First-principles data

DFT-PBEsol run on Br2CsIn [R-3m, no. 166] finished: lowest optical phonon at the zone centre (negative if imaginary) = 34.03 cm⁻¹, mean electronic relative permittivity = 3.803, long-wavelength refractive index (mean over directions) = 1.950, birefringence (extraordinary less ordinary index) = -0.096
DFT-HSE06 run on La2ZrN3 [P-3m1] finished: lowest optical phonon at the zone centre (negative if imaginary) = 91.03 cm⁻¹
LDA+SOC run on MgNa2Se4Si [I-42m, no. 121] finished: lowest optical phonon at the zone centre (negative if imaginary) = 77.92 cm⁻¹
DFT-HSE06 run on AgO2Y2 [I4/mmm, no. 139] finished: lowest optical phonon at the zone centre (negative if imaginary) = 70.48 cm⁻¹